Simulation summary

At the DFT-HSE06 level, C_i near the SiO2/4H-SiC interface on the polar c-plane faces (3.3 Å into the amorphous SiO2 from interface 1, the Si face, (0001), of 4H-SiC against SiO2, bonded to 1 O + 1 Si at charge +2, bonded to 1 O + 2 Si at charge -2) (remark: one site in one model; includes a wider rearrangement of the stack; this method missed its lab check; includes rebonding) shows an ε_vert(-1 → 0) − E_VBM of 4H-SiC of 0.82 eV, a lattice relaxation energy following the vertical -1 → 0 transition of 1.89 eV and a ΔQ = (Σ m_i ΔR_i²)^½ between charge states 0 and -1 of 4.9 amu^½ Å.
At the DFT-HSE06 level, an O vacancy near where Al2O3 meets the (0001) face of 4H-SiC (amorphous Al2O3 on 4H-SiC(000-1) (C face), interface no. 2, 1.8 Å from the interface into the Al2O3, site with 3 Al nearest neighbours) (remark: one site in one model; the glass itself may hold the carrier; not converged with the cell's size; this method missed its lab check) shows an ε_vert(-1 → -2) − E_VBM of 4H-SiC of 3.55 eV, a lattice relaxation energy following the vertical -1 → -2 transition of 0.65 eV, an ε_vert(-2 → -1) − E_VBM of 4H-SiC of 2.13 eV, a lattice relaxation energy following the vertical -2 → -1 transition of 0.78 eV and a ΔQ = (Σ m_i ΔR_i²)^½ between charge states -1 and -2 of 1.7 amu^½ Å.